First-principles data

| formula | space group | case | theory | remark | surface formation energy [J/m²] |
|---|---|---|---|---|---|
| Ni3CuAl3 | R3m | (11-20) surface, 6.7 Å film | PET-OMat-S (machine-learned potential) | - | 1.39 |
| PbCdSnTe3 | Imm2, orthorhombic | (010)-oriented surface, slab thickness = 6.3 Å | r²SCAN | - | 0.13 |
| Tl2MnSiSe4 | I-42m | (100) surface, 4.0 Å film | PET-OMat-S (machine-learned potential) | not the ground state | 0.16 |
| Cr3Mn4 | I4/mmm | (101) surface, 8.2 Å film | MEAM (force field) | - | 1.97 |
| Ti3Nb2 | I4/mmm, tetragonal | (001)-oriented surface, slab thickness = 7.3 Å | rev-vdW-DF2 | doubtful: it includes the strain energy of another functional's geometry | 1.89 |
| Sn2STe | Pmc21 | (010) surface, 13.8 Å film | PET-OMAD-S (machine-learned potential) | doubtful: the cells may differ in a second way, such as a distortion that only some of them made, so their differences needn't come from the stated change | 0.30 |
| Sr5SnSe6 | C2/m, monoclinic | (010)-oriented surface, slab thickness = 13.1 Å | LDA | doubtful: it includes the strain energy of another functional's geometry | 0.88 |
| HfTaNb | I4mm, tetragonal | (100)-oriented surface, slab thickness = 8.4 Å | WC | doubtful: it includes the strain energy of another functional's geometry | 2.28 |
| Ca2PdAu | Fm-3m, cubic | (110)-oriented surface, slab thickness = 5.0 Å | r²SCAN | - | 0.68 |
| La2O3 | R-3c | (0001) surface, 7.7 Å film | HSE06 | - | 0.99 |
| MnZrS3 | P21/m | (100) surface, 13.9 Å film | MACE-MPA-0 (machine-learned potential) | - | 0.47 |
| TaRu2In | P4/mmm | (110) surface, 6.7 Å film | r²SCAN | - | 2.19 |